Formula, Symmetry, System, Functional, Remark, Result
Na3LaCl6, R3, -, LDA (VWN), -, calculated energy band gap 4.54 eV
Hf3ZrN4O2, Amm2, -, MACE-MPA-0 (machine-learned potential), -, average volume per atom 17.7 Å³ per atom
Ga2Al4P3As3, Pm, -0.5% biaxial strain in the (001) plane, HSE06@PBE, -, calculated lowest direct bandgap 2.027 eV
NbW2Al, I4/mmm, -, HSE06, -, calculated energy band gap 0.00 eV
CaZnSi, P-6m2, -, WC, -, density of electronic states g(E) within roughly 0.2 eV on either side of the Fermi level 0.426 states/eV per atom; Fermi-surface average of v_F 4.894 10⁵ m/s
CsS3Cl, R3m, -, PBEsol, -, average volume per atom 39.0 Å³ per atom
CFN, Pmmn, -, LDA, -, calculated energy band gap 5.98 eV
NaAg2AlCl6, R3, -, PBEsol, -, static relative permittivity 9.5
HfZrTaNbSn2, Aem2, -, mBEEF, doubtful: it includes the strain energy of another functional's geometry, energy relative to the C2 ordering 0.877 meV per atom
CuNbSe3, R-3, -, MACE-MPA-0 (machine-learned potential), -, elastic stiffness c11 43.65 GPa; elastic stiffness c12 84.39 GPa; elastic stiffness c13 46.96 GPa; elastic stiffness c33 101.3 GPa; elastic stiffness c44 -0.82 GPa
Pt7Pb, Fm-3m, +2% biaxial strain in the (110) plane, SevenNet-0 (machine-learned potential), -, average volume per atom 16.8 Å³ per atom
Ag3P11, Cm, under 3 GPa pressure, LDA, -, m_h* (harmonic average over directions) 0.324 m_e
La3RuSn, Pm-3m, -, PBEsol, -, average volume per atom 30.9 Å³ per atom
LaLuP2, R-3m, -, rMS-RPBEl, -, average volume per atom 24.3 Å³ per atom
Ta2Pt2AlIn, P-4m2, -, r2SCAN+rVV10, -, average volume per atom 19.0 Å³ per atom
Mg4ZrAg5, P4/mmm, -, PBEsol, -, optical reflectivity at a wavelength of 589 nm 70.22 %; refractive index n (λ = 589 nm) 1.743; imaginary refractive index (589 nm) 3.986; refractive index n (λ = 193 nm) 0.825; imaginary refractive index (193 nm) 1.400
PbGeS2O8, R-3m, keeping the BaGeS2O8 lattice, HSE06, -, calculated energy band gap 4.23 eV
C3H6N8, P-1, -, r2SCAN+D3(BJ), doubtful, m_h* (harmonic average over directions) 2.778 m_e
Ca3CoO, Pm-3m, -, PBEsol, without LO-TO splitting, highest phonon wavenumber at q = 0 (without LO–TO splitting) 328 cm-1
AgGaSeSO8, C2/m, ordered C2/m structure with 100% unlike-atom pairs, PBEsol, -, electron effective mass m* 0.51 m_e
PbCd3S3Te, R3m, -, r2SCAN, -, average volume per atom 29.5 Å³ per atom
Ni4V2Ge5, Ibam, -, r2SCAN, -, average volume per atom 13.6 Å³ per atom
Fe5PtNi6, Immm, -, TM, -, calculated energy band gap 0.00 eV
In5AsSb4, I-4, -, TASK, doubtful: the gap is so narrow that the bands may be inverted, electron effective mass m* 0.02 m_e
MnIrPt6, I4/mmm, +1.2% biaxial strain in the (001) plane, r2SCAN+rVV10, -, density of electronic states g(E) within roughly 0.4 eV on either side of the Fermi level 0.994 states/eV per atom; highest spin magnetic moment among all atomic sites 4.279 μB
TaCo4Ge6, I-42m, -, r2SCAN, -, average volume per atom 14.4 Å³ per atom
Cs3RbIr2Cl2Br10, Pmm2, under 4 GPa pressure, r2SCAN, -, density of electronic states g(E) within roughly 0.4 eV on either side of the Fermi level 0.531 states/eV per atom; highest spin magnetic moment among all atomic sites 0.569 μB
C8H4N2O2, P21/c, -, evGW0@PBEsol, -, calculated energy band gap 5.84 eV
YSc2In2N5, I4/mmm, -, PET-OMat-S (machine-learned potential), -, average volume per atom 12.9 Å³ per atom
Fe2Co2Sn, R-3m, -, PBEsol, without LO-TO splitting, highest phonon wavenumber at q = 0 (without LO–TO splitting) 259 cm-1
Sc2InTe, R3m, -, mBEEF, -, density of electronic states g(E) within roughly 0.2 eV on either side of the Fermi level 0.741 states/eV per atom; Fermi-surface average of v_F 2.767 10⁵ m/s
CsNa2P, Pmmn, -, HSE06, -, calculated energy band gap 0.94 eV